[rev-vdW-DF2] the reaction AlH2(Cp)* → AlH(Cp)* + H* on Al/Ru-terminated RuAl(110): length of the breaking Al-H bond in the transition state = 2.44 angstrom, magnitude of the imaginary frequency at the transition state in the rigid-slab approximation = 260 1/cm, net adsorbate charge at the transition state from Bader analysis = -0.07 e, zero-point energy contribution to the forward activation barrier = -0.02 eV